Calculated properties

Zr3Ge2 (space group P4/mbm, No. 127) | r²SCAN | mean atomic volume: 19.5 Å³/atom